We ran DD-PBE0 on HSE06 geometries on the (Au(Si) + Te(Si)) complex in Si (charge +1, spin 1, about C3v symmetry, nucleus: Te with 3 Si at 2.57 Å and 1 Au at 2.74 Å, part of the defect, 2.74 Å from the atom with the most spin) (remark: the ground state is unsure; the isotropic part lacks core polarization) and found that its isotropic ¹²⁵Te hyperfine coupling a is 59.0 MHz and its anisotropic ¹²⁵Te hyperfine constant b (A∥ = a + 2b) is 3.78 MHz.